Simulation summary

We ran PBEsol on orthorhombic Zr2Cr2CN3 (space group Imm2) and found that its magnetic moment is 0.14 μ_B/atom.